We ran DFT-r2SCAN on Sc3GaS2 (space group Immm) and found that its ΔEf is -1.6 eV per atom.